First-principles data

1. HfTiBr6 (P-31m): DFT (PBEsol) (remark: doubtful: the k-mesh, or the interpolation on it, may be too coarse) maximum spin magnetic moment on a single atom 0.460 μ_B
2. Ti₃Al (#194), +1.2% biaxial strain parallel to (101̄0): r2SCAN-L E_strain 2.893 meV atom⁻¹, ⟨σ∥⟩ (tension positive) 2.749 GPa
3. Sr₃Fe₂O₄I₂ (#139): SCAN+rVV10 (remark: doubtful: it includes the strain energy of another functional's geometry) ΔHf -2.25 eV atom⁻¹
4. BeZnSn₂As₄ (#82): HSE12s calculated band gap 1.22 eV
5. Zn3S2Se (P-4m2): GLLB-SC calculated band gap 2.91 eV
6. Hg₂Mg₃S₄Se (#119): r2SCAN meta-GGA K0 57 GPa
7. Zr₂SiGeO₈ (#119): DSH calculated minimum direct band gap 8.074 eV
8. TiCo₂PtSi₅ (#156): DFT (PBEsol) mean density of states in a window of roughly ±0.2 eV centred on EF 0.453 states/eV per atom
9. rock-salt ScP (Fm-3m): r2SCAN meta-GGA (remark: without LO-TO splitting) ω_max(Γ) 301 cm⁻¹
10. BaSr₃Zr₄O₁₂ (#38): r2SCAN meta-GGA length of lattice vector a 8.270 Å, cell parameter along the b axis 8.240 Å, cell parameter along the c axis 8.328 Å, D_calc 5.601 g/cm^3, mean distance to the closest neighbouring atom 2.209 Å
11. HfZr2PdNi3As4 (Pm): DFT (PBEsol) mean density of states in a window of roughly ±0.4 eV centred on EF 0.364 states/eV per atom
12. TiSe₂ (#186), -1% biaxial strain parallel to (0001): r2SCAN+rVV10 mean density of states in a window of roughly ±0.2 eV centred on EF 0.270 states/eV per atom
13. HfCd (P4/nmm), on the lattice of HfAg: DFT (PBEsol) calculated band gap 0.00 eV
14. ZnNi5 (Cmmm): DFT-LDA net magnetic moment μ 0.30 Bohr magnetons per atom
15. PbZn₄S₅ (#139): DFT (PBEsol) volume 18.1 Å^3/atom
16. PdPtCu₂O₄ (#10): optB88-vdW mean density of states in a window of roughly ±0.2 eV centred on EF 0.735 states/eV per atom
17. GeN (#58): DFT (PBEsol) K0 73 GPa
18. Mn2CuSnS4 (I-42m): r2SCAN meta-GGA net magnetic moment μ 0.00 Bohr magnetons per atom
19. SiHF3 (P63), at 8 GPa: HSE06+D3 (remark: doubtful) harmonic mean of the directional hole effective masses 6.179 mₑ
20. Sc3As2Bi (P63/mmc): r2SCAN meta-GGA mean density of states in a window of roughly ±0.4 eV centred on EF 0.289 states/eV per atom
21. K₃TaSe₄ (#121): r2SCAN meta-GGA lowest q = 0 optical phonon frequency ν_opt (minus sign if imaginary) 15.70 cm⁻¹
22. FeSn₈ (#189): r2SCAN meta-GGA volume 25.1 Å^3/atom
23. Cd₃Zn₃S₂Te₄ (#156): Stillinger-Weber (force field) K0 55 GPa
24. Mn₂N (#162): r2SCAN meta-GGA polycrystalline transverse sound velocity 4.155 km/s, ΘD (elastic) 639.6 K
25. Pt₄AuNi₅ (#123): OFR2 calculated band gap 0.00 eV
26. LaCoGe (#129), ferromagnetic: DFT (PBEsol) calculated band gap 0.00 eV
27. PbHfSe₃ (#38): r2SCAN meta-GGA D_calc 7.138 g/cm^3, mean distance to the closest neighbouring atom 2.618 Å, length of lattice vector a 5.203 Å, cell parameter along the b axis 7.316 Å, cell parameter along the c axis 7.610 Å, mean distance between the lead site and the 12 closest atoms 3.700 Å
28. Nb3B2 (P4/mbm): OFR2 ΔHf -0.70 eV atom⁻¹
29. trirutile ZnTa₂O₆, +1.5% biaxial strain parallel to (100): WC calculated minimum direct band gap 2.724 eV; vs experiment: unstrained ZnTa2O6 (Pbcn): band gap = 4.36 eV
30. BaAl2PbO6 (R-3): MACE-MPA-0+D3(BJ) (machine-learned potential) ΔHf -2.50 eV atom⁻¹
31. VZnCd₂Pb₃ (#12), in the VZnCd₂Ga₃ lattice: HSE06 hybrid DFT mean density of states in a window of roughly ±0.2 eV centred on EF 0.371 states/eV per atom, spin polarization P close to the Fermi level 29.44 %, maximum spin magnetic moment on a single atom 2.301 μ_B
32. W₂NiC₂ (#127): DFT (PBE) net magnetic moment μ 0.00 Bohr magnetons per atom